Compound & Space group & System & Method & Vacuum work function [eV] \\
\hline
titanium tantalum carbide (TiTa$_3$C$_4$) & Pm$\bar{3}$m, no. 221 & (210) surface, top layer TiTaC$_2$, then Ta$_2$C$_2$ & r2SCAN & 3.71 \\